Computed values

Calculations on a metal with a share of the trapped electrons at interstitial H (charge -1; with two electrons trapped on metals) in a-In–Ga–Zn–O with cation ratio In:Ga:Zn = 3:1:1 with HSE06 ΔSCF on r2SCAN geometries (remark: not checked against measurements; a learned potential made the glass; without the cell's charged background, about 0.2 eV higher per unit of positive charge; most sites may ionize in a larger cell; some sites aren't minima in HSE06; some sites include a lasting rearrangement of the glass; most sites are probably less stable than at charge +1) yield a core-level Zn 2p binding-energy shift (relative to its element's mean in the defect-free film, mean over 8 sites where that is Zn) of -0.10 eV, a core-level Zn 2p binding-energy shift (relative to its element's mean in the defect-free film, lowest of 8 sites where that is Zn) of -0.44 eV and a core-level Zn 2p binding-energy shift (relative to its element's mean in the defect-free film, highest of 8 sites where that is Zn) of 0.18 eV.
Calculations on a surface Hf atom (bonded to 4 O and 4 F; 2.4 Å below the adsorbate-free surface's top heavy atom; one of 3 alike) beside intact adsorbed Sn(NMe2)4 on fluorinated (1̄11) surface of monoclinic HfO₂ with 18.3 F atoms per nm² (coverage 0.76 per nm²) with r2SCAN ΔSCF on r2SCAN+rVV10 geometries (remark: its lab check passed, but had no case like this; the surface is metastable, as it has a lower form; a bond of the surface opens; less sure for a transition metal in a compound) yield a core-level Hf 4f7/2 binding-energy shift (relative to the substrate's own line) of 0.81 eV, an initial-state part of the Hf 4f7/2 shift (relative to the substrate's own line) of 0.66 eV and a final-state (screening) part of the Hf 4f7/2 shift (relative to the substrate's own line) of 0.15 eV.
With r²SCAN, we obtain for an O atom (bonded to 1 In and 2 Ga; 3.70 Å from the defect) at an O vacancy holding one H (charge -1; as H on metal; the missing O was bonded to 4 In; nearest metals In at 2.0 Å, In at 2.1 Å, In at 2.3 Å, In at 2.4 Å and In at 3.8 Å) in amorphous In-Ga oxide (In:Ga = 1:1) (remark: not checked against measurements; a learned potential made the glass; it may ionize in a larger cell; metals trap two of the electrons, and in HSE06 such forms are almost never as stable as charge +1; without the cell's charged background, about 0.2 eV higher per unit of positive charge; with the core hole its sign may differ) an initial-state O 1s binding-energy shift (relative to its element's mean in the defect-free film) of 0.27 eV and an initial-state O 1s binding-energy shift (relative to the same atom without the defect) of -0.12 eV.
With rev-vdW-DF2, we obtain for the reaction Co(iPr-dad)2(g) + 2 SiCl4(g) + 2 H2(g) → CoSi2(s) + 6 C2H4(g) + 4 HCN(g) + 8 HCl(g) (iPr-dad: 1,4-diisopropyl-1,4-diazabutadiene) (remark: this method missed its lab check, putting depositions too far uphill) an electronic reaction energy of 15.46 eV, a reaction free energy with each gas at 1 bar (200 °C) of 4.30 eV, a reaction free energy with each gas at 1 bar (300 °C) of 2.23 eV and a reaction free energy with each gas at 1 bar (400 °C) of 0.18 eV.